Simulation summary

| Compound | Symmetry | System | Method | Remark | Result |
|---|---|---|---|---|---|
| AlSb (F-43m) at a substitutional Zn doping level of 2.7×10²⁰ cm⁻³ (Al-site dopant fraction x = 1.56%) | - | periodic array of neutral dopants, at the undoped r2SCAN+rVV10 lattice, no spin-orbit coupling | LAK on r2SCAN geometries | the same calculation in HSE06 missed its lab check | optical effective mass of the undoped host at the same hole concentration in the rigid-band approximation 0.405 m_e; ħω_p (unscreened, undoped host in the RBA, equal hole density) 0.954 eV |
| non-crystalline In-Ga oxide of metal composition In:Ga = 1:2 | - | Ga atom (bonded to 5 O at 1.83 to 2.00 Å), defect-free, quenched sample 4 | r2SCAN | such values missed their lab check; a learned potential made the glass | ⁷¹Ga quadrupolar coupling constant C_Q -13.9 MHz; asymmetry ηQ of the quadrupole coupling tensor 0.62 |
| a-In–Ga–Zn–O with cation ratio In:Ga:Zn = 3:2:1 | - | H atom (of a hydroxyl; nearest O at 0.973 and 2.18 Å; its O has Ga at 1.96 Å (which has 4 O), In at 2.17 Å (6 O)) at interstitial H (charge -1; as a hydroxyl; nearest metals Ga at 2.5 Å, In at 2.6 Å, Zn at 2.6 Å, Zn at 3.0 Å and In at 3.1 Å) | LAK on r2SCAN geometries | such values missed their lab check, which had only other elements; a learned potential made the glass; it may ionize in a larger cell; metals trap two of the electrons, and in HSE06 such forms are almost never as stable as charge +1; includes a lasting rearrangement of the glass | C_Q(²H) 0.279 MHz; asymmetry ηQ of the quadrupole coupling tensor 0.05 |
| single Ru atom adsorbed on a pseudomorphic Cu bilayer on Pt(111) | - | - | PBEsol | the same calculation in r2SCAN+rVV10 missed its lab check on metal adatoms; functionals disagree on its spin; the added element's arrangement is assumed; one such structure, met by chance | free-atom-referenced adsorption energy once the atom has entered or restructured the surface -5.480 eV |
| aqueous conversion of [As(C2O4)(OH)2]⁻ (seesaw, singlet, ligand bound by 2 carboxyl O) to [AsO(C2O4)]⁻ (trigonal pyramidal, singlet, ligand bound by 2 carboxyl O) | - | balanced by liquid water; ligand, in any protonation state: oxalate | PBE0-D3(BJ)/SMD//B3LYP-D4 with no outer waters | not checked against measurements | standard Gibbs free energy change at 25 °C 11.6 kJ/mol |
| single Y atom on freestanding InSe monolayer with one Se vacancy in the top Se layer | - | - | RPBE on r2SCAN+rVV10 geometries | the same calculation in r2SCAN+rVV10 missed its lab check; may not be converged | ETS − E_free atom for penetration through the sheet -2.28 eV; transition-state energy of through-layer migration, adatom on the pristine layer as reference 0.75 eV |
| bare CoSi2(111), ending in a Si-Co-Si trilayer | - | ordered monolayer of the thiol C6H6S (R-SH → RS* + ½ H2, R = phenyl), 3.28 molecules per nm², 2 per cell | r2SCAN+rVV10 on rev-vdW-DF2 geometries | this kind of calculation missed its lab check; such changes were mostly too negative | work function difference (coated minus uncoated) -1.60 eV |
| heterogeneous reaction WBr₅(gas) + 5 SiH(CH₃)₃(gas) → W(solid) + 5 SiBr(CH₃)₃(gas) + 5/2 H₂(gas) | - | - | r2SCAN+rVV10//rev-vdW-DF2 | this method missed its lab check, putting depositions too far uphill | electronic reaction energy ΔEr -4.26 eV; reaction free energy at 200 °C with each gas at 1 bar -4.94 eV; reaction free energy at 300 °C with each gas at 1 bar -5.07 eV; reaction free energy at 400 °C with each gas at 1 bar -5.20 eV |
| gaseous IrCp(CO)(thf) | - | name: carbonyl(cyclopentadienyl)(tetrahydrofuran)iridium | binary-encounter-Bethe (BEB) theory on Hartree-Fock orbitals with an ωB97M-V threshold | not checked against measurements | electron-impact TICS at 50 eV 29.3 Å²; electron-impact TICS at 70 eV 31.3 Å²; electron-impact TICS at 100 eV 30.8 Å²; electron-impact TICS at 200 eV 24.9 Å²; electron-impact TICS at 500 eV 14.8 Å²; electron-impact TICS at 1000 eV 9.03 Å² |
| hexagonal lanthanum oxide | No. 164 | vacancy-zirconium pair (V_O–Zr_La), charge 0, spin 1/2, on the O site with 4 La at a mean 2.39 Å, about Cs symmetry, nucleus: O with 1 Zr at 2.06 Å and 3 La at 2.37 to 2.46 Å, 2.06 Å from the atom with the most spin, mean of 2 alike | DD-PBE0 on HSE06 geometries | this charge is never the stable one; the sign means little, as η is near 1 | CQ(¹⁷O) -0.68 MHz |
| InAlP₂ (P-4m2) doped with carbon to 3.4×10²⁰ cm⁻³ (3.12% of the indium sites) | - | ordered alloy, periodic array of neutral dopants, at the undoped r2SCAN lattice, site symmetry m, no spin-orbit coupling | r2SCAN | not checked against measurements; another form is close in energy, and other methods may prefer it | C-projected weight of the conduction-band edge 0.9 %; CBM exchange splitting ΔEex (minority − majority) 0.004 eV |
| a single Ni adatom on Mo(110) under 1.5% of biaxial compression | - | - | PBEsol | the same calculation in r2SCAN+rVV10 missed its lab check on metal adatoms | adsorption energy referenced to the isolated gas-phase atom (negative if bound) -5.213 eV |
| Cl elimination from adsorbed SiCl₃OCH₃ to adsorbed SiCl₂OCH₃ on Si-terminated ZrSi₂(021) (lattice axes c < a < b) | - | - | harmonic transition-state theory on r2SCAN+rVV10//rev-vdW-DF2 | the same calculation in rev-vdW-DF2 missed its lab check on barriers; an adsorbed state has a lower form, perhaps behind a barrier; the saddle is mainly another motion than the bond's breaking | base-10 logarithm of the forward reaction rate constant in s⁻¹ at 200 °C 8.8; base-10 logarithm of the forward reaction rate constant in s⁻¹ at 300 °C 9.2; base-10 logarithm of the forward reaction rate constant in s⁻¹ at 400 °C 9.5 |
| Mo(NH₂)(PF₃)₂* dissociation to Mo(PF₃)₂* + NH₂* on β-Mo₂N(001) (Mo/N termination) | - | - | rev-vdW-DF2 | - | stretched Mo-N bond length in the TS geometry (bond breaking) 3.02 angstrom; magnitude of the TS imaginary frequency with the slab atoms held fixed 204 1/cm; net charge on the adsorbate at the saddle point (Bader partitioning) -1.00 e; ΔZPE‡ (forward) -0.07 eV |
| non-crystalline In-Zn oxide of metal composition In:Zn = 1:5 | - | O atom (bonded to 1 In and 3 Zn; 3.41 Å from the defect) at interstitial H (charge +1; as a hydroxyl; nearest metals Zn at 2.4 Å, Zn at 2.6 Å, Zn at 2.6 Å, Zn at 2.8 Å and Zn at 2.9 Å) | HSE06 on r2SCAN geometries | such values missed their lab check; a learned potential made the glass; includes a lasting rearrangement of the glass | oxygen-17 quadrupolar coupling C_Q 2.04 MHz |
| fluorinated wurtzite ZnO(0001), with 5.6 bridging F per nm² | - | surface Zn atom (bonded to 3 O, and to Cl of the adsorbate; 1.1 Å below the adsorbate-free surface's top heavy atom; one of 3 alike) beside reacted SiMe3Cl (split into C3H9FSi (with F from the slab, with no bond to the surface) and Cl (on Zn)), coverage 0.92 per nm² | PBEsol ΔSCF on r2SCAN+rVV10 geometries | its lab check passed, but had no case like this; the slab has an unscreened polarization field; the slab's own field lowers the top's lines by roughly 0.2 eV against the substrate's; other products may be lower | XPS chemical shift of Zn 2p3/2 from the substrate component 0.46 eV |
| non-crystalline In-Ga oxide of metal composition In:Ga = 2:1 | - | In atom (bonded to 6 O; to 5 O without the defect; 3.80 Å from the defect) at an O vacancy holding one H (charge +1; as H on metal; the missing O was bonded to 2 In and 2 Ga; nearest metals In at 1.9 Å, Ga at 2.0 Å, In at 2.1 Å, Ga at 2.9 Å and Ga at 3.6 Å) | LAK on r2SCAN geometries | such values missed their lab check, which had only other elements; a learned potential made the glass; includes a lasting rearrangement of the glass | ¹¹⁵In nuclear quadrupole coupling constant (C_Q) 45 MHz |
| diffusion of subsurface F toward the Si-terminated IrSi(011) surface | - | axes b < a < c, the most weakly bound atom of an adsorbed layer of 5.1 F atoms/nm² (4 per cell), with the others left on the surface, from its most stable site 2.15 to 4.3 Å deep to that up to 2.15 Å deep | BEEF-vdW + harmonic transition-state theory on rescaled rev-vdW-DF2 geometries and vibrations | not checked against measurements; a whole plane shifted sideways, so it may depend on the slab's size | log₁₀(k/s⁻¹) at 200 °C 6.0; log₁₀(k/s⁻¹) at 300 °C 7.2; log₁₀(k/s⁻¹) at 400 °C 8.1 |
| AlBrI* → AlI* + Br* on the Al-terminated D0₂₃ ZrAl₃(110) surface | - | - | harmonic transition-state theory on RPBE//rev-vdW-DF2 | - | base-10 logarithm of the forward reaction rate constant in s⁻¹ at 200 °C 9.9; base-10 logarithm of the forward reaction rate constant in s⁻¹ at 300 °C 10.3; base-10 logarithm of the forward reaction rate constant in s⁻¹ at 400 °C 10.7; base-10 logarithm of the per-site reverse rate constant in s⁻¹ at 300 °C and unit coverages 10.6 |
| Ir(cyclo[CCHCHCHCH]) adsorbed on Al/Ir-terminated IrAl(110) precovered with 4.9 AlCl per nm² | - | 1.02 nm² cell | rev-vdW-DF2 | the layer rearranges into a higher form than its reference, and a lower one may exist; an adsorbed state may be short-lived | shortest Ir–Al bond length between adsorbate and surface 2.58 angstrom; nearest-neighbour distance from adsorbate Ir to surface Ir 2.86 angstrom; shortest C–Ir bond length between adsorbate and surface 2.06 angstrom; longest iridium-carbon bond length in the adsorbate 2.31 angstrom; longest C–C bond in the adsorbed species 1.46 angstrom |
| wurtzite AlN | P63mc | Hf on Al's site next to Zn on Al's site, in its lowest form at each charge | DD-r2SCAN | not checked against measurements | trap level Et − Ev (+1/0) 0.89 eV; pressure coefficient of ε(+1/0) − EV -3 meV/GPa; pressure derivative of the (+1/0) level depth below the conduction-band minimum 47 meV/GPa |
| silver | No. 225 | gallium on a silver site at a coherent twin boundary (CTB) on (111), relative to its site in the bulk | RPBE on rescaled r2SCAN geometries (VASP) | not checked against measurements | E_site at d = 0.0 Å from the fault center (hexagonal layer) -0.015 eV; relative energy of the site with local cubic stacking at a distance of 2.4 Å from the middle of the fault 0.000 eV |
| α-Al2O3 | R-3c | Ga on Al's site next to interstitial H, net spin 1 μB at charge 0 and 0 μB at charge -1 | HSE06 | one charge is never the lowest (negative U); such values missed their lab check | ΔE_rel at q = 0, initial geometry q = -1 2.10 eV; S (q = 0, from the q = -1 geometry) 44; effective phonon energy at charge 0, 0/-1 configuration coordinate 42 meV; ΔE_rel at q = -1, initial geometry q = 0 2.27 eV; S (q = -1, from the q = 0 geometry) 45; effective phonon energy at charge -1, 0/-1 configuration coordinate 46 meV |
| p(2×2) asymmetric-dimer reconstruction of clean Ge(100) | - | C atom (bonded to 3 H and S) of intact adsorbed MeSH, coverage 0.78 per nm² | HSE06 ΔSCF on r2SCAN+rVV10 geometries | not checked against measurements; less sure, as electrons probably drifted into a level that the hole pulls down | core-level C 1s binding-energy shift (relative to C bonded to 3 H and S in gaseous MeSH) -1.04 eV |
| trinickel aluminide | No. 221 | random distribution of interstitial oxygen, 2.9 per 100 lattice sites, begun with parallel moments | PBEsol | - | closest O···O contact 2.46 angstrom; shortest O–Al distance 1.86 angstrom; shortest O–Ni distance 1.89 angstrom; closest Al···Al contact 3.28 angstrom; shortest Al–Ni distance 2.32 angstrom; closest Ni···Ni contact 2.41 angstrom |
| rhombohedral barium titanate | No. 160 | interstitial lithium | DD-RSH-CAM | a lower state may be missing; not converged with the cell's size; this method missed its lab check on levels | emission bandwidth at 300 K for hole capture by a center of charge 0 0.77 eV |
| chlorinated m-HfO₂(-111) with 2.3 terminal Cl and 6.9 bridging Cl per nm² | - | one impact of a neutral 50 eV Ar atom, incident along the normal, aimed at a point 0.1 Å from the highest Hf atom, on a line that passes 0.10 Å from Hf at the top and 1.27 Å from O 1.5 Å below the top, slab at 0 K, depths below the host's highest atom, negative above it | r2SCAN molecular dynamics | one trajectory, not a mean | nearest-neighbor distance of the projectile at t = 26 fs 1.41 angstrom; nearest-neighbor distance of the projectile at t = 33.8 fs 2.18 angstrom; nearest-neighbor distance of the projectile at t = 40.7 fs 2.46 angstrom; nearest-neighbor distance of the projectile at t = 47.4 fs 2.85 angstrom; nearest-neighbor distance of the projectile at t = 60.6 fs 3.68 angstrom; nearest-neighbor distance of the projectile at t = 67.1 fs 4.00 angstrom |
| organosilicate glass (SiCOH) with one methyl group to each Si (modelled as Si22C22O33H66) | - | one Cl2 molecule | r2SCAN on r2SCAN+rVV10 geometries | not checked against measurements; the glass is a bond-switching model; for the intact gas, which may also react with the glass | insertion energy at the most favorable site (from the gas phase, negative when bound, median across 5 cells) -0.03 eV |
| gas-phase conversion of Si(CH₃)₄ to SiBr(CH₃)₃ via protonolysis by HBr with release of CH₄ | - | - | ωB97X-D3(BJ) | - | d(Si–Br) of the new bond in the first product 2.24 angstrom; Mayer bond order of the new Si-Br bond in the first product 1.06; Si Hirshfeld charge (first product) 0.37 e; H-C distance (new bond, second product) 1.10 angstrom; Mayer bond order of the new H-C bond in the second product 1.00 |
| product complex of the gas-phase silylation Sc(acac)3 + SiH4 → Sc(SiH3)(acac)2 + Hacac | - | singlet; Hacac: acetylacetone (enol), acac: acetylacetonate | PW6B95-D3(BJ)//ωB97X-D3(BJ) | not checked against measurements | relative enthalpy at 298 K (vs. separated reactants) 169.9 kJ/mol |
| amorphous In-Ga oxide (In:Ga = 3:1) | - | O atom (bonded to 2 In and 2 Ga; 3.24 Å from the defect) at an O vacancy holding one H (charge +1; as H on metal; the missing O was bonded to 3 In and 1 Ga; nearest metals In at 2.1 Å, Ga at 2.2 Å, In at 2.2 Å, In at 2.5 Å and In at 3.4 Å) | HSE06 on r2SCAN geometries | such values missed their lab check; a learned potential made the glass | oxygen-17 quadrupolar coupling C_Q 1.05 MHz |
| Ni3Si | Pm-3m | Hf on Si's site, rich limits set by the pure elements or spontaneous vacancies, ignoring other compounds | optB86b-vdW on r2SCAN geometries | not checked against measurements | Hf impurity formation energy in the Ni-rich limit, referenced to bulk Hf -1.49 eV; Hf impurity formation energy in the Si-rich limit, referenced to bulk Hf 0.31 eV |